Computed values

## rhombohedral As1 Br1 Sr1 Zn1 [R3̄m]
r²SCAN+rVV10 results
4p-projected electron count per Br site in the occupied bands: 5.7
bromine 4p band centre (filled states only, valence band top at zero): -3.29 eV

## monoclinic Bi2 O8 Pb3 [C2/m]
r²SCAN results
6s-projected electron count per Pb site in the occupied bands: 1.3
lead 6s band centre (filled states only, valence band top at zero): -6.82 eV
6p-projected electron count per Pb site in the occupied bands: 0.9
lead 6p band centre (filled states only, valence band top at zero): -3.54 eV
6s-projected electron count per Bi site in the occupied bands: 1.8
bismuth 6s band centre (filled states only, valence band top at zero): -8.69 eV

## orthorhombic Mn2 Sn1 [Pnma]
r²SCAN results
3d-projected electron count per Mn site in the occupied bands: 5.7
EF-referenced center of mass of the occupied Mn 3d partial DOS: -2.97 eV
5s-projected electron count per Sn site in the occupied bands: 1.5
EF-referenced center of mass of the occupied Sn 5s partial DOS: -8.22 eV
5p-projected electron count per Sn site in the occupied bands: 3.3
EF-referenced center of mass of the occupied Sn 5p partial DOS: -3.61 eV

## tetragonal Au5 Cu2 In1 [I4/mmm]
r²SCAN results
3d-projected electron count per Cu site in the occupied bands: 9.8
EF-referenced center of mass of the occupied Cu 3d partial DOS: -2.51 eV
5d-projected electron count per Au site in the occupied bands: 9.7
EF-referenced center of mass of the occupied Au 5d partial DOS: -4.73 eV
5s-projected electron count per In site in the occupied bands: 1.4
EF-referenced center of mass of the occupied In 5s partial DOS: -6.33 eV

## monoclinic Ga2 In1 Mo1 O6 [C2/c]
r²SCAN+U results
4p-projected electron count per Ga site in the occupied bands: 0.8
gallium 4p band centre (filled states only, valence band top at zero): -4.90 eV
4d-projected electron count per Mo site in the occupied bands: 4.0
molybdenum 4d band centre (filled states only, valence band top at zero): -2.62 eV
2p-projected electron count per O site in the occupied bands: 5.0
oxygen 2p band centre (filled states only, valence band top at zero): -3.91 eV

## rhombohedral Ga2 La1 Mg2 Zn2 [R3̄m]
r²SCAN results
4s-projected electron count per Ga site in the occupied bands: 1.4
EF-referenced center of mass of the occupied Ga 4s partial DOS: -6.71 eV
4p-projected electron count per Ga site in the occupied bands: 3.4
EF-referenced center of mass of the occupied Ga 4p partial DOS: -2.40 eV

## tetragonal Ba2 Bi1 O1 Sb1 Sr2 [I4mm]
r²SCAN+rVV10 results
5p-projected electron count per Ba site in the occupied bands: 6.0
barium 5p band centre (filled states only, valence band top at zero): -13.50 eV
6s-projected electron count per Bi site in the occupied bands: 1.8
bismuth 6s band centre (filled states only, valence band top at zero): -9.61 eV
6p-projected electron count per Bi site in the occupied bands: 4.9
bismuth 6p band centre (filled states only, valence band top at zero): -1.08 eV

## monoclinic Cr1 S6 Tl2 U2 [C2/m]
r²SCAN+rVV10 results
5f-projected electron count per U site in the occupied bands: 3.0
EF-referenced center of mass of the occupied U 5f partial DOS: -0.89 eV
3p-projected electron count per S site in the occupied bands: 4.5
EF-referenced center of mass of the occupied S 3p partial DOS: -3.59 eV

## tetragonal La1 Pd4 Zn8 [I4/mmm]
r²SCAN results
5d-projected electron count per La site in the occupied bands: 2.7
EF-referenced center of mass of the occupied La 5d partial DOS: -2.56 eV
4f-projected electron count per La site in the occupied bands: 0.2
EF-referenced center of mass of the occupied La 4f partial DOS: -2.31 eV
4d-projected electron count per Pd site in the occupied bands: 9.5
EF-referenced center of mass of the occupied Pd 4d partial DOS: -3.43 eV

## monoclinic K2 O5 Ti2 [C2/m]
r²SCAN results
3p-projected electron count per K site in the occupied bands: 6.0
potassium 3p band centre (filled states only, valence band top at zero): -11.63 eV
3d-projected electron count per Ti site in the occupied bands: 2.1
titanium 3d band centre (filled states only, valence band top at zero): -2.35 eV
2p-projected electron count per O site in the occupied bands: 5.0
oxygen 2p band centre (filled states only, valence band top at zero): -1.63 eV

## fergusonite ErNbO₄
r²SCAN results
5d-projected electron count per Er site in the occupied bands: 1.1
erbium 5d band centre (filled states only, valence band top at zero): -2.96 eV
4d-projected electron count per Nb site in the occupied bands: 2.5
niobium 4d band centre (filled states only, valence band top at zero): -3.47 eV
2p-projected electron count per O site in the occupied bands: 4.8
oxygen 2p band centre (filled states only, valence band top at zero): -2.17 eV

## SrCa2V2O8 [R-3]
r²SCAN results
3d-projected electron count per V site in the occupied bands: 3.0
vanadium 3d band centre (filled states only, valence band top at zero): -2.84 eV
2p-projected electron count per O site in the occupied bands: 5.0
oxygen 2p band centre (filled states only, valence band top at zero): -1.75 eV

## monoclinic C₃H₁₁AlOSi [C2/c]
r²SCAN+rVV10 results
3p-projected electron count per Al site in the occupied bands: 1.3
aluminum 3p band centre (filled states only, valence band top at zero): -2.29 eV
1s-projected electron count per H site in the occupied bands: 0.8
hydrogen 1s band centre (filled states only, valence band top at zero): -3.81 eV
3p-projected electron count per Si site in the occupied bands: 1.6
silicon 3p band centre (filled states only, valence band top at zero): -4.06 eV

## CsK3Au2H6 [P-3m1]
r²SCAN results
5p-projected electron count per Cs site in the occupied bands: 6.0
cesium 5p band centre (filled states only, valence band top at zero): -8.70 eV
3p-projected electron count per K site in the occupied bands: 6.0
potassium 3p band centre (filled states only, valence band top at zero): -13.89 eV
5d-projected electron count per Au site in the occupied bands: 9.7
gold 5d band centre (filled states only, valence band top at zero): -3.26 eV

## tetragonal Bi1 Cu2 Gd1 O2 Se2 [P4mm]
r²SCAN results
4p-projected electron count per Se site in the occupied bands: 4.9
selenium 4p band centre (filled states only, valence band top at zero): -3.50 eV

## orthorhombic C5 Sc4 [Pbam]
r²SCAN results
3d-projected electron count per Sc site in the occupied bands: 1.8
EF-referenced center of mass of the occupied Sc 3d partial DOS: -2.75 eV
2p-projected electron count per C site in the occupied bands: 3.3
EF-referenced center of mass of the occupied C 2p partial DOS: -4.13 eV

## orthorhombic Al1 Fe1 Hf1 [Amm2]
r²SCAN results
5d-projected electron count per Hf site in the occupied bands: 3.1
EF-referenced center of mass of the occupied Hf 5d partial DOS: -2.09 eV
3d-projected electron count per Fe site in the occupied bands: 6.8
EF-referenced center of mass of the occupied Fe 3d partial DOS: -2.42 eV
3p-projected electron count per Al site in the occupied bands: 2.5
EF-referenced center of mass of the occupied Al 3p partial DOS: -3.31 eV

## monoclinic As3 Na5 Si1 [P2₁/c]
r²SCAN results
3p-projected electron count per Si site in the occupied bands: 2.5
4s-projected electron count per As site in the occupied bands: 1.7
arsenic 4s band centre (filled states only, valence band top at zero): -9.73 eV
4p-projected electron count per As site in the occupied bands: 4.4
arsenic 4p band centre (filled states only, valence band top at zero): -1.59 eV

## tetragonal Ga8 Ir1 La2 [P4/mmm]
r²SCAN results
4s-projected electron count per Ga site in the occupied bands: 1.1
EF-referenced center of mass of the occupied Ga 4s partial DOS: -6.00 eV
4p-projected electron count per Ga site in the occupied bands: 1.9
EF-referenced center of mass of the occupied Ga 4p partial DOS: -3.17 eV

## triclinic C₁₅H₁₃N₃O₂ [P1̄]
r²SCAN+rVV10 results
2p-projected electron count per N site in the occupied bands: 3.5
nitrogen 2p band centre (filled states only, valence band top at zero): -5.18 eV

## monoclinic C₃H₉Cl₂CuNO₂ [P2₁/c]
r²SCAN+rVV10 results
2p-projected electron count per C site in the occupied bands: 2.8
carbon 2p band centre (filled states only, valence band top at zero): -5.38 eV
2p-projected electron count per O site in the occupied bands: 4.8
oxygen 2p band centre (filled states only, valence band top at zero): -4.79 eV
3p-projected electron count per Cl site in the occupied bands: 5.6
chlorine 3p band centre (filled states only, valence band top at zero): -2.04 eV

## monoclinic Fe1 Sn3 Y3 [C2/m]
r²SCAN results
5p-projected electron count per Sn site in the occupied bands: 3.1
EF-referenced center of mass of the occupied Sn 5p partial DOS: -2.50 eV

## hexagonal Al3 Pd1 Sc3 Si2 [P6̄2m]
r²SCAN results
3p-projected electron count per Si site in the occupied bands: 3.2
EF-referenced center of mass of the occupied Si 3p partial DOS: -3.48 eV

## monoclinic Mo2 Te6 Ti1 [C2/m]
r²SCAN+rVV10 results
3d-projected electron count per Ti site in the occupied bands: 2.8
EF-referenced center of mass of the occupied Ti 3d partial DOS: -2.33 eV
4d-projected electron count per Mo site in the occupied bands: 5.4
EF-referenced center of mass of the occupied Mo 4d partial DOS: -2.58 eV
5s-projected electron count per Te site in the occupied bands: 1.8
EF-referenced center of mass of the occupied Te 5s partial DOS: -11.35 eV

## orthorhombic F3 Gd2 N1 [Ibam]
r²SCAN results
5d-projected electron count per Gd site in the occupied bands: 1.3
gadolinium 5d band centre (filled states only, valence band top at zero): -3.46 eV
4f-projected electron count per Gd site in the occupied bands: 7.1
gadolinium 4f band centre (filled states only, valence band top at zero): -3.27 eV
2p-projected electron count per N site in the occupied bands: 4.1
nitrogen 2p band centre (filled states only, valence band top at zero): -1.02 eV

## rhombohedral N1 P3 S4 Sc8 [R3̄m]
r²SCAN results
3p-projected electron count per S site in the occupied bands: 4.8
EF-referenced center of mass of the occupied S 3p partial DOS: -5.05 eV

## orthorhombic As2 Mg2 Ni1 Ru1 [Ibam]
r²SCAN results
3d-projected electron count per Ni site in the occupied bands: 8.9
EF-referenced center of mass of the occupied Ni 3d partial DOS: -2.14 eV
4d-projected electron count per Ru site in the occupied bands: 7.6
EF-referenced center of mass of the occupied Ru 4d partial DOS: -2.72 eV
4s-projected electron count per As site in the occupied bands: 1.7
EF-referenced center of mass of the occupied As 4s partial DOS: -12.20 eV

## monoclinic Bi4 Pd3 Pt1 [Cm]
r²SCAN results
4d-projected electron count per Pd site in the occupied bands: 9.4
EF-referenced center of mass of the occupied Pd 4d partial DOS: -3.04 eV
5d-projected electron count per Pt site in the occupied bands: 9.1
EF-referenced center of mass of the occupied Pt 5d partial DOS: -3.14 eV
6s-projected electron count per Bi site in the occupied bands: 1.9
EF-referenced center of mass of the occupied Bi 6s partial DOS: -10.97 eV

## monoclinic B2 La1 Ni2 [C2/c]
r²SCAN results
2p-projected electron count per B site in the occupied bands: 2.6
EF-referenced center of mass of the occupied B 2p partial DOS: -3.83 eV

## monoclinic Ba3 Ca4 Sr2 [C2/m]
r²SCAN results
5p-projected electron count per Ba site in the occupied bands: 6.0
EF-referenced center of mass of the occupied Ba 5p partial DOS: -14.59 eV

## tetragonal Ge1 Rh6 Ti1 [P4/mmm]
r²SCAN results
4p-projected electron count per Ge site in the occupied bands: 2.6
EF-referenced center of mass of the occupied Ge 4p partial DOS: -4.68 eV

## triclinic Ni1 O2 Se1 [P1]
r²SCAN+U results
3d-projected electron count per Ni site in the occupied bands: 8.2
nickel 3d band centre (filled states only, valence band top at zero): -3.85 eV
4p-projected electron count per Se site in the occupied bands: 3.0
selenium 4p band centre (filled states only, valence band top at zero): -3.95 eV
2p-projected electron count per O site in the occupied bands: 4.8
oxygen 2p band centre (filled states only, valence band top at zero): -4.23 eV